Calculations on O4WZr (Pc) with DFT (PBEsol) yield a volume per atom of 11 Å3/atom.